r2SCAN, of the electrons alone, at long wavelengths gives SrHg(SCN)4 in I222 a refractive index n of 1.828 and a birefringence of 0.426.
optB86b-vdW predicts that PbTi4Cl4 in P-3m1 has a net magnetic moment μ of 0.00 μB/atom.
r²SCAN predicts that orthorhombic Nb5V4S in Amm2, No. 38 has an atomic volume of 16.0 A^3/atom.
r²SCAN gives LiGa2Al2 in I4/mmm a ρph(300 K) along the most conductive axis of 8.47 μΩ cm, a resistivity anisotropy ρ_max/ρ_min of 3.67, an electrical resistivity due to phonon scattering at 77 K, calculated with Ziman's formula and the r2SCAN functional of 1.69 μΩ cm, a phonon-limited (1/ρ)(dρ/dT) at T = 300 K from r2SCAN of 0.37 % per K, a τ_Drude (300 K, r2SCAN) of 14.8 fs and a r2SCAN plasma frequency of 5.44 eV.
r²SCAN predicts that ThCr2Si2-type SrCo2P2 in I4/mmm has a formation energy from the elements of -0.84 eV per atom.
r2SCAN+U+rVV10 gives NaMnCl3 in R-3 (remark: or more) a m*e along the heaviest axis of 50 m_0 and a largest principal effective mass of holes of 50 m_0.
r2SCAN+rVV10 gives orthorhombic NbVO5 in Cmcm, No. 63 an atomic volume of 11.9 A^3/atom.
r2SCAN+rVV10 gives monoclinic LiZnSiPN4 in Pc, No. 7 a crystallographic density Dx of 4.00 g/cc, an energy above the convex hull of competing phases of -6 meV atom⁻¹ and a cohesion energy of 4.88 eV per atom.
r2SCAN with independent particles and HSE06's gap, where absorption reaches 1 per μm predicts that trigonal Li4Mg2ON2 in P-3m1, No. 164 (gap: HSE06, wavelength: 589, thickness: 500) has a photon energy at α = 1 × 10⁴ cm⁻¹ of 4.04 eV.
derived from perturbation theory for the dielectric response (r2SCAN) gives LuSBr in Pmmn a partial birefringence nγ − nβ of 0.033.
r²SCAN predicts that ScFeGe in P-62m has a root mean square Fermi velocity of 1.06 10⁵ m/s and a difference in squared plasma frequency (majority spin minus minority spin) of 0.0 eV².
an independent-particle absorption spectrum (r2SCAN, shifted to HSE06's gap) predicts that NaCuO2 in Cmcm has an ε∞ (IPA) of 4.04, a static birefringence Δn (IPA) of 0.744, an independent-particle refractive index in the long-wavelength limit of 2.01, a polarization-dependent absorption edge shift of 0.50 eV and a calculated blueshift of the optical absorption onset from the electronic band gap of 0.73 eV.
r2SCAN with independent particles and HSE06's gap gives NaSnP in P63mc a polarization-dependent absorption edge shift of 0.56 eV.
LDA gives trigonal ZnC2 in P-3m1, No. 164 a crystallographic density Dx of 4.61 g/cc and a density of states at the Fermi energy of 0.08 per eV per atom.
r2SCAN+rVV10 gives trigonal Mg2Al2Se5 in P-3m1, No. 164 a formation energy from the elements of -1.21 eV per atom.
r²SCAN gives MnPd3N in Pm-3m a calculated energy gap of 0.00 eV.